Computed values

CsKLi₄LaAcAs₄ (Cm); HSE (remark: doubtful: it includes the strain energy of another functional's geometry); energy of mixing ΔE_mix (reference states: K₂Li₄LaAcAs₄ and Cs₂Li₄LaAcAs₄, both in space group C2/m) 8.544 meV/atom